DFT results

Task: estimate the r2SCAN with semicore states result for an In atom (bonded to 6 O at 2.09 to 2.37 Å) (the higher in coupling of 2 such) in amorphous In-Ga-Zn oxide (In:Ga:Zn = 3:1:1) (defect-free, quenched sample 6) (remark: such values missed their lab check, which had only other elements; a learned potential made the glass).
Answer: quadrupole coupling constant C_Q of ¹¹⁵In 242 MHz